We ran MS-PBEl on neutral interstitial N in CaLa<sub>2</sub>CSn (P4/mmm) (periodic cell with 30 atoms) and found that its DOS within ~0.4 eV of E<sub>F</sub> is 0.349 states/eV per atom.
We ran CAM-B3LYP on Hg substituting for Na in Cs2NaGaF6 (R-3m) (1 in 4) (remark: doubtful: the run may have ended in a false, metastable or unconverged electronic or spin state) and found that its calculated widest gap in the density of states around E<sub>F</sub> is 3.488 eV, its calculated HOMO-LUMO gap is 0.000 eV, its net spin magnetic moment per cell is 0.500 Bohr magnetons and its maximum local spin moment is 0.257 Bohr magnetons.
When the (100) facet of Co<sub>3</sub>Ga (I4/mmm) (5.4 Å thin film) is calculated with HSE06, the magnetic moment per atom is 1.28 μB/atom.
We ran OFR2 on a neutral vacant Ag site in Mg<sub>2</sub>AgGeTe<sub>4</sub> (I-42m) (supercell size: 32 atoms, reference: pure elements) (remark: doubtful: it includes the strain energy of another functional's geometry) and found that its ΔE<sub>f</sub> is 0.15 eV.
We ran HSE12s on a sheet of Zr2Sn3Se10 (C2/m) (2 layers) and found that its calculated smallest direct gap is 1.563 eV.
When the (11-20) facet of RbScGeBr<sub>6</sub> (P312) (7.0 Å thin film) is calculated with HSE06, the calculated band-gap energy is 4.02 eV.
When substitutional F on the O site (next to 1 Ge and 2 Ti) in TiGeO<sub>4</sub> (Pmmm) (site fraction 1/24) is calculated with HSE06, the calculated widest gap in the density of states around E<sub>F</sub> is 1.978 eV, the calculated HOMO-LUMO gap is 1.391 eV, the net spin magnetic moment per cell is 1 Bohr magnetons and the maximum local spin moment is 0.544 Bohr magnetons.
When the (11-20) facet of Sc<sub>2</sub>SeS (P6<sub>3</sub>/mmc) (3.7 Å thin film) is calculated with GGA-PBEsol, the calculated band-gap energy is 0.00 eV.
When TaFeGe (P-62m) is calculated with r²SCAN (remark: doubtful: the cells may be in different spin or electronic states, so their differences needn't come from the stated change), the lattice parameter a is 6.197 Å and the c lattice constant is 3.749 Å.
We ran HSE06 on a (100) film of WPt2Ni (about 10 Å thick ({110} on the underlying tetragonal axes)) and found that its calculated band-gap energy is 0.00 eV.
When CsCl-type RhIn (Pm-3m) is calculated with HISS, the calculated band-gap energy is 0.00 eV.
We ran MS-B86bl on AuCuIn (I4mm) and found that its DOS within ~0.2 eV of E<sub>F</sub> is 0.287 states/eV per atom and its ⟨v<sub>F</sub>⟩ is 11.41 10⁵ m/s.